Calculated properties

ZrTi4N5 (space group Immm), (001) surface, 15.2 Å film by PBEsol -> work function 3.06 eV
tin carbide (space group P3m1, trigonal) by PBE -> lattice constant a 3.586 Å, lattice constant c 9.112 Å
(11-20)-oriented Y2CH2 surface (space group P-3m1, trigonal), 7.3 Å thick film by revPBE (remark: doubtful: it includes the strain energy of another functional's geometry) -> surface energy 1.41 J/m2
YbTe (space group Fm-3m), (001) surface, 12.5 Å film by HSE03 (remark: 4f levels left out) -> ionization potential 5.12 eV
(001)-oriented KSbSe2 surface (space group P2/c, monoclinic), 18.8 Å thick film by HSE06@PBE -> electron affinity 3.44 eV
Ga2In2Al4Te3Se5 (space group Pm, monoclinic) by r2SCAN+D3(BJ) -> hole mass (harmonic mean over directions) 0.367 m_e, energy of mixing from In6Ga2Te3Se5 and Al6Ga2Te3Se5 in the Pm structure -10.97 meV/atom
(110)-oriented SnFeRu2 surface (space group Fm-3m, cubic), 4.3 Å thick film by PBEsol -> density of states within about 0.2 eV of the Fermi level 1.431 states/eV per atom, spin polarisation near the Fermi level 18.05 %, largest spin moment on one atom 2.539 μB
CoTe2 (space group Pnnm), (010) surface, 15.5 Å film by r2SCAN (remark: doubtful: it includes the strain energy of another functional's geometry) -> surface energy 0.22 J/m2